Computed values

r2SCAN+rVV10 run on SiO₂(101) (α-cristobalite, 4.9 single silanols/nm²), band of the torsion of OH bonded to Si (the 3rd highest in wavenumber of 3 such; one mode per cell) at the reacting site after the step O-Mo(NMe2)3* → O-MoH(NMe2)2* + MeN=CH2 (earlier: Mo(NMe2)4 binds at O-H and loses NMe2 as HNMe2), supercell cross-section 1.6 nm² (remark: not checked against measurements; the product may have lower forms) finished: IR band intensity per simulation cell (electric field along the surface normal) = 0.3 km/mol
GGA-PBEsol run on β-Si3N4(0001) with 6.0 NH2 and 6.0 NH per nm², band of the bend of NH bonded to two Si (the highest in wavenumber of 3 such; one mode per cell) at the reacting site after the step N-H* + HfBr4 → N-HfBr3* + HBr, 1.5 nm² cell (remark: not checked against measurements; the product may have lower forms) finished: IR band intensity per simulation cell (electric field along the surface normal) = 0.2 km/mol
rev-vdW-DF2 run on Si(100)-(2×1) surface made up of H–Si–Si–OH dimers with all OH groups on one side of the row, band of the Si-O stretch of OH bonded to Si (one mode per cell) at the reacting site after the step O-H* + O-MoO2Cl* → (O)2MoO2* + HCl (earlier: MoO2Cl2 binds at O-H and loses Cl as HCl), supercell cross-section 1.2 nm² (remark: not checked against measurements; the product may have lower forms) finished: IR band intensity per simulation cell (electric field along the surface normal) = 27 km/mol
GGA-PBEsol run on a-InGaZnO₄ with 6.9 surface OH sites per nm², band of the torsion of OH bonded to Ga (mixed with the bend of OH bonded to In and Zr; 2 modes per cell) at the reacting site after the step O-ZrCl3* + H2O → O-ZrCl2(OH)* + HCl (earlier: ZrCl4 binds at O-H and loses Cl as HCl), supercell cross-section 1.2 nm² (remark: not checked against measurements; one small patch, and a learned potential made the glass; other bonds also changed, which the equation doesn't show; the product may have lower forms; rough, from few k-points) finished: IR intensity per cell summed over both in-plane directions = 180 km/mol
rev-vdW-DF2 run on (2×2)-O/Ru(0001), 0.25 ML in hcp hollow sites, band of the symmetric Ti-O stretch of O bonded to three Ru and Ti (mixed with the Ru-O stretch of O bonded to three Ru and Ti; one mode per cell) at the reacting site after the step TiCl4 → TiCl3* + Cl*, supercell cross-section 1.0 nm² (remark: not checked against measurements; the product may have lower forms) finished: IR band intensity per simulation cell (electric field along the surface normal) = 59 km/mol